PW6B95-D3(BJ)//ωB97X-D3(BJ) gives the product complex for the gas-phase ligand-exchange reaction Al(CH3)2Cl + BCl3 → Al(CH3)Cl2 + BCl2CH3 (in the singlet electronic state) (remark: not checked against measurements) an enthalpy at 298 K with respect to the infinitely separated reactants of -138.2 kJ mol⁻¹.
r2SCAN-D4//ωB97X-D3(BJ) predicts that the reactant complex (RC) for the ligand-exchange reaction TaH2F3 + SiH4 → TaH3F2 + SiH3F in the gas phase (in the singlet electronic state) (remark: not checked against measurements) has an enthalpy at 298 K with respect to the infinitely separated reactants of -34.3 kJ mol⁻¹.